Simulation summary

Task: estimate the HISS result for the (110) surface of Fe2MnNi (P4mm) (3.4 Å thick) (remark: doubtful: it includes the strain energy of another functional's geometry).
Answer: E_surf 0.6 J/m2

Q: What does r2SCAN meta-GGA give for the (001) surface of Mg4CuGa (C2/c) (9.5 Å film)?
A: The E_surf is 0.9 J/m2.